Computed values

NbFeCa2O6 (R3) by r2SCAN+U → density 4.27 g/cm³, E_compound − E_competing phases 54 meV/atom
Mg2SrN2 (P-3m1) by DFT-PBE → magnetic moment per atom 0.00 μB/atom
NaMn3AsTe2 (P21/m) by DFT-r2SCAN → largest atom-resolved magnetic moment 4.07 Bohr magnetons, magnetic polarization J 0.00 T, ferromagnetic stabilization energy relative to the lowest competing magnetic order -374 meV per magnetic atom
Mn5Na2As4 (R-3m) by DFT-r2SCAN (remark: the magnetic order is undecided) → largest atom-resolved magnetic moment 4.41 Bohr magnetons, magnetic polarization J 0.26 T, ferromagnetic stabilization energy relative to the lowest competing magnetic order -315.1 meV per magnetic atom